With ωB97M-V//r²SCAN+rVV10 with a CCSD(T) cluster correction, we obtain for the reaction O-H* + O-ZrCl3* → (O)2ZrCl2* + HCl (later ligand exchange; following O-H* + ZrCl4 → O-ZrCl3* + HCl; the grafted Zr is bonded to one O and one OH of the surface) on amorphous SiO2 surface with an OH density of 4.1 nm⁻² (1.45 nm² cell) (remark: r2SCAN+rVV10 missed its lab check on barriers; a higher saddle may lie on the way; one patch of a glass that a learned potential made; the saddle may be that of another motion) an activation energy of 0.57 eV, a reverse reaction barrier relative to the adsorbed product state of 0.02 eV and an Ea,overall incl. desorption (largest energy increase from any state to a later one) of 0.80 eV.